[DFT (r2SCAN)] Nb2C (P-3m1), isolated Ir impurity: Ir solution enthalpy = 0.96 eV, solution energy of Ir referenced to its chemical potential at saturation = 2.16 eV, change in crystal volume on incorporating a single iridium impurity = -4.7 Å^3